Simulation summary

r2SCAN+rVV10 predicts that polar o-Hf₀.₅Zr₀.₅O₂ with 6.25% of the cations replaced by Ca and 3.12% of the O sites left vacant as compensation (in-plane lattice fixed to the polar phase's (111) plane at 0% biaxial strain, most stable orientation of this phase, one Hf₁₅Zr₁₅Ca₂O₆₂ special quasirandom structure) has a mean Ca charge state from Bader partitioning, positive for electron loss of 1.58 e, a mean Hf charge state from Bader partitioning, positive for electron loss of 2.72 e, a mean Zr charge state from Bader partitioning, positive for electron loss of 2.68 e and a mean O charge state from Bader partitioning, positive for electron loss of -1.36 e.
r2SCAN+rVV10 predicts that Hf₀.₂₅Zr₀.₇₅O₂ with the monoclinic P21/c structure, Ca acceptors on 6.25% of the cation sublattice, O-site vacancies (3.12%) providing charge compensation (fully relaxed, single Zr₂₃Hf₇Ca₂O₆₂ SQS) has a mean Ca charge state from Bader partitioning, positive for electron loss of 1.58 e, a mean Zr charge state from Bader partitioning, positive for electron loss of 2.67 e, a mean Hf charge state from Bader partitioning, positive for electron loss of 2.72 e and a mean O charge state from Bader partitioning, positive for electron loss of -1.35 e.